Simulation summary

LuTaO$_4$ (I4$_1$/a), at the lattice parameters of LuVO$_4$ by PBEsol (remark: without LO-TO splitting) -> ω$_{max}$(Γ) 828 cm-1
H3SBr (R3m), +3% uniaxial strain along [1-100], other dimensions held by PBEsol+D4 (remark: without LO-TO splitting) -> ω$_{max}$(Γ) 2029 cm-1